First-principles data

compound & space group & case & method & remark & result \\
\hline
CoAl6Ge2 & P-6 & - & HSE & - & DOS near EF (about ±0.2 eV) 0.208 states/eV per atom \\
Zr2WSi2 & P4/mbm & +1.6% biaxial strain in the (001) plane & rev-vdW-DF2 & - & DOS near EF (about ±0.2 eV) 0.341 states/eV per atom; strain energy 8.910 meV/atom; average in-plane stress (tensile positive) 5.156 GPa \\
PdPt2Sb2 & R-3m & +1% uniaxial strain along [11-20] & GGA-PBEsol & - & DOS near EF (about ±0.2 eV) 0.367 states/eV per atom; strain energy 0.362 meV/atom; axial stress under uniaxial loading (tensile positive) 0.588 GPa \\
CrNb9 & P4/mmm & - & GGA-PBEsol & - & DOS near EF (about ±0.2 eV) 1.387 states/eV per atom \\
Y3Ni2Hg3 & P-62m & - & r²SCAN & - & DOS near EF (about ±0.2 eV) 0.634 states/eV per atom \\
Zr3AlN & Cmcm & +3% uniaxial strain along [010] & r2SCAN+rVV10 & - & DOS near EF (about ±0.2 eV) 0.551 states/eV per atom; strain energy 8.055 meV/atom; axial stress under uniaxial loading (tensile positive) 4.769 GPa \\
UPb2 & Cmmm & - & TASK & - & DOS near EF (about ±0.2 eV) 0.867 states/eV per atom; spin polarization around the Fermi energy 49.77 %; maximum local spin moment 2.840 μ_B \\
LuFeZn4 & F-43m & - & HISS & doubtful: the run may have ended in a false, metastable or unconverged electronic or spin state & DOS near EF (about ±0.2 eV) 0.317 states/eV per atom; spin polarization around the Fermi energy -37.07 %; maximum local spin moment 2.905 μ_B \\
Ba2CoCuN & P4/mmm & - & r²SCAN & - & DOS near EF (about ±0.2 eV) 0.450 states/eV per atom; Voigt–Reuss–Hill shear modulus 30.23 GPa; Young's modulus E in the Hill approximation 77.88 GPa; elastic stiffness coefficient c11 104.5 GPa; elastic stiffness coefficient c12 26.88 GPa; elastic stiffness coefficient c13 19.34 GPa \\
TaNbPd6 & P-6m2 & -1% biaxial strain in the (11-20) plane & WC & - & DOS near EF (about ±0.2 eV) 0.537 states/eV per atom \\
W3Mo4 & Fmm2 & - & GGA-PBEsol & - & DOS near EF (about ±0.2 eV) 0.579 states/eV per atom \\
CaCoNiSi2 & P42/mmc & - & HSE & - & DOS near EF (about ±0.2 eV) 0.530 states/eV per atom \\